DFT results

With PBEsol at r2SCAN's lattice, we obtain for a N–F defect pair (N_{O}–F_{O}) in ferroelectric orthorhombic HfO2 (q = +2, 3-coordinate O site, point group C1) a bond length N-O (at the defect) of 1.537 Å and a mean distance from F to 2 Hf neighbours (for the defect's F) of 2.197 Å.